orthorhombic ordered GeSe₀.₅Te₀.₅ (space group No. 31)
functional: r2SCAN+rVV10
lattice constant a: 3.972 Å
lattice constant b: 11.32 Å
lattice constant c: 4.639 Å
density: 5.604 g/cm³
mean distance to the nearest neighbour: 2.640 Å

trigonal Cd1 Hg1 S1 Se1 (space group No. 156)
functional: DFT-PBE
bulk modulus: 47 GPa

trigonal Co1 Ga1 Na2 O4 (space group No. 164)
functional: DFT (LDA)
volume: 9.5 Å³ per atom

tetragonal Ba1 Hf2 O6 Sr1 (space group No. 123), at 9 GPa
functional: DFT-PBEsol
calculated smallest direct gap: 3.820 eV

orthorhombic Al8 Co1 Ni7 (space group No. 47)
functional: DFT-PBE
volume: 12.0 Å³ per atom

Mg2HgO3 (space group Immm)
functional: DFT-PBE
calculated smallest direct gap: 1.129 eV

ordered W₀.₅Mo₀.₅O₃, freestanding sheet, +0.8% biaxial strain in its plane
functional: DFT-PBEsol
remark: doubtful
calculated band gap: 1.50 eV

cristobalite-type aluminium phosphate (space group No. 82)
functional: PW91
calculated smallest direct gap: 5.786 eV